CdHg5Se2Te4 (space group Cm, #8), at 2 GPa; Stillinger-Weber (force field); volume 30.4 Å³ per atom
ordered Mg0.4Cd0.6S (space group R-3m, #166), -1% biaxial strain in the (10-10) plane; DFT-r2SCAN; volume 19.0 Å³ per atom
SrPdF6 (space group R-3m, #166); DFT-PBEsol; volume 13.1 Å³ per atom
ordered GeSe0.5Te0.5 (space group R3m, #160); DFT (LDA); volume 24.8 Å³ per atom
SnSTe (space group I2_12_12_1, #24), -2% uniaxial strain along [100]; SevenNet-l3i5+D3(BJ) (machine-learned potential) (remark: doubtful: it relaxed to a cell whose proportions differ from the given one's by over 8%); volume 32.7 Å³ per atom
CsSbO2 (space group C2/c, #15); MACE-MPA-0+D3(BJ) (machine-learned potential) (remark: doubtful: it relaxed to a cell whose proportions differ from the given one's by over 8%); volume 23.4 Å³ per atom
Pb2CdO2I2 (space group C2/m, #12); DFT (LDA); volume 24.2 Å³ per atom
Ti3MoIr2 (space group Cmmm), +1% biaxial strain in the (001) plane; DFT-r2SCAN; volume 15.1 Å³ per atom